At the r²SCAN level, a-Al₂O₃/a-SiO₂ interface with a nearby oxygen vacancy (distance to interface 1 = 3.7 Å, in a-Al₂O₃, Al coordination number 3) (remark: one site in one model; a metastable level in HSE06; the same calculation in HSE06 missed its lab check) shows a thermodynamic charge-state transition energy (+1/0) measured from the valence band top of amorphous Al₂O₃ of 1.77 eV.